First-principles data

crystal  functional  remark  result
AlSb/MgS1−xTex (x = 0.5625), strained to Al0.875Ga0.125Sb (110)  HSE06 + SOC  this method failed a lab check: barrier for electrons  conduction band discontinuity ΔEc (positive if higher in MgS0.4375Te0.5625) -0.251 eV
F-terminated diamond (110) with a Ga overlayer  DFT-r2SCAN  -  interface energy -3.90 J/m^2
Ni (001) bonded to SnO2 (110) (rutile type)  r2SCAN+rVV10  this method failed a lab check: a work of adhesion's change between two substrates  work of separation 2.04 J/m^2; min(W_sep, 2γ_metal) 2.04 J/m^2; Young–Dupré contact angle 108 deg
GaN (0001) with a V3Pd overlayer  DFT-r2SCAN  -  interface energy 0.46 J/m^2
largely disordered Y3Nb–ZrO2 interface  r2SCAN with HSE06 band edges  a learned potential made the glass; doubtful  EF − Ev at the interface 4.344 eV
AlB2 (10-11)/AgLaOS (102) interface  r2SCAN+rVV10  this method failed a lab check: work of separation  work of separation 1.43 J/m^2
In3Hf–HfSiO4 interface  DFT-r2SCAN  a learned potential made the glass  work function of the separated electrode 4.022 eV; rigid work of separation 0.446 J/m^2
Co2MnSi (111)/TiS2 (0001) interface  r2SCAN+rVV10  -  minimum atom–atom distance between film and substrate 2.04 Å; interfacial dipole energy -1.96 eV